clean 2×1-reconstructed Si(001) surface containing rebonded SB steps, reaction C2H2(g) → C2H2* (addition to dangling bonds; one C atom bonds to each site) at two neighbouring rebonded atoms at a step's foot (bare Si and bare Si), 4.73 nm² surface cell; RPBE//r2SCAN+rVV10 (remark: not checked against measurements; a structure isn't fully relaxed; its electronic state is in doubt; the steps were kept buckled, though a level form with spins is lower in some methods; the surface has already gained unpaired spins); E_ads before reaction (negative = bound): -2.39 eV
hydroxylated monoclinic HfO2(-111), with 2.3 terminal OH and 2.3 bridging OH per nm², reaction O-TaCl4* + H2O → O-TaCl3(OH)* + HCl (co-reactant's ligand exchange; following O-H* + TaCl5 → O-TaCl4* + HCl; the grafted Ta is bonded to two O of the surface), 1.31 nm² supercell; HSE06-D3(BJ)//r2SCAN+rVV10 (remark: not checked against measurements; includes a rearrangement of the surface; the reference surface relaxed to a lower form; the surface rearranged as it relaxed); adsorption energy E_ads of the reactant (negative = exothermic): -1.46 eV
Ge(110), with one H on each top Ge atom, etch step (*Ge)(*GeH)2GeBr + HBr(g) → (*GeH)2GeBr2 + *GeH (HBr breaking the Ge-Ge back bond), 1.36 nm² cell; r2SCAN+rVV10 (remark: not checked against measurements); adsorption energy E_ads before reaction (negative = exothermic): -0.22 eV; ΔE (separated reactants → product): -0.22 eV
CuCl (110), ligand transfer Cl* + Hdmae → dmae* + HCl (dmae = 2-dimethylaminoethoxide), which hands dmae to a top Cu atom (originally bonded to 3 Cl), 1.60 nm² surface cell; rev-vdW-DF2//r2SCAN+rVV10 (remark: not checked against measurements; other bonds change too; the whole slab distorted, so it may not be the real surface); E_ads before reaction (negative = bound): -0.97 eV
α-cristobalite SiO2(101) with 4.9 single silanols per nm², etch step (*O)SiF2(CH3) + HF(g) → *OH + SiF3(CH3)(g) (HF breaking the last Si-O back bond), 1.63 nm² cell; rev-vdW-DF2//r2SCAN+rVV10 (remark: not checked against measurements); adsorption energy E_ads before reaction (negative = exothermic): -0.54 eV; reaction energy from separated reactants to separated products: -0.09 eV; reaction energy from separated reactants to adsorbed products: -0.37 eV; energy required to desorb the volatile reaction product: 0.29 eV
hydroxylated β-Ga2O3(010), with 5.8 terminal OH and 5.8 bridging OH per nm², reaction O-Ga(NMe2)2* + H2O → O-Ga(NMe2)(OH)* + HNMe2 (co-reactant's ligand exchange; following O-H* + Ga(NMe2)3 → O-Ga(NMe2)2* + HNMe2; the grafted Ga is bonded to one O and one OH of the surface), 1.37 nm² cell; HSE06-D3(BJ)//r2SCAN+rVV10 (remark: not checked against measurements); E_ads before reaction (negative = bound): -0.84 eV; energy of the separated products relative to the separated reactants, at the best site found: -0.57 eV; reaction energy from separated reactants to adsorbed products, before desorption: -0.75 eV
otherwise clean InP(001)-2×4 with mixed dimers, reaction AsH2C(CH3)3(g) + Cl* → AsHC(CH3)3* + HCl(g) (exchange with a surface group; the molecule's H atom bonds to the surface group's Cl atom, and the rest of the molecule stays on the surface) at a surface In atom, a neighbouring P bears H, 2.77 nm² cell; r2SCAN+rVV10 (remark: not checked against measurements); adsorption energy E_ads of the reactant (negative = exothermic): -0.94 eV; reaction energy from separated reactants to separated products: 1.01 eV; reaction energy from isolated reactants to adsorbed products (before desorption): 0.78 eV; energy cost of releasing the product molecule from the surface into the gas phase: 0.23 eV
chlorinated α-Al2O3(0001), with 5.1 terminal Cl and 5.1 bridging OH per nm², etch step *AlCl + HCl(g) → *AlCl-Cl + H (on 1 O) (HCl splitting its H-Cl bond), 1.37 nm² cell; rev-vdW-DF2//r2SCAN+rVV10 (remark: not checked against measurements); adsorption energy E_ads before reaction (negative = exothermic): -0.19 eV; ΔE (separated reactants → product): -0.04 eV; E_product,min − E_reactants for the same dissociation, product bonding not necessarily as written: -0.16 eV
H-covered 3C-SiC(001)-2×1, reaction SiH2Cl2(g) + H* → SiH2Cl* + HCl(g) (exchange with a surface group; the two bonds swap partners) at a surface Si atom, 1.52 nm² cell; RPBE//r2SCAN+rVV10 (remark: not checked against measurements); E_ads before reaction (negative = bound): 0.21 eV; reaction energy from separated reactants to separated products: 1.12 eV; reaction energy from separated reactants to adsorbed products, before desorption: 1.26 eV; E_des (product): -0.14 eV
α-AlF3(01-12) at its sixfold site, ligand transfer F* + AlCl(CH3)2 → CH3* + AlFCl(CH3), which hands CH3 to a top Al atom (originally bonded to 6 F; already with 1 CH3 in place of as many F), 1.92 nm² cell; r2SCAN+rVV10 (remark: not checked against measurements); E_ads before reaction (negative = bound): -2.18 eV; reaction energy from the separated reactants to the adsorbed products, before desorption: -0.53 eV; ΔE_rxn (separated reactants → separated products, lowest-energy surface configuration found): 1.18 eV
In2O3(111) (bixbyite, Ia-3, fluorinated surface, 3.4 F/nm²), ligand transfer F* + Sn(acac)2 → acac* + SnF(acac), which hands acac to a top In atom (originally bonded to 3 O and 3 F), 1.78 nm² surface cell; r2SCAN+rVV10 (remark: not checked against measurements; the reagent may bind far more strongly at the surface's O); E_ads before reaction (negative = bound): -1.58 eV
β-Si3N4(0001) with 6.0 NH2 and 6.0 NH per nm², reaction N-H* + HfCl4 → N-HfCl3* + HCl (first ligand exchange), 1.50 nm² cell; rev-vdW-DF2//r2SCAN+rVV10 (remark: not checked against measurements); E_ads before reaction (negative = bound): -1.13 eV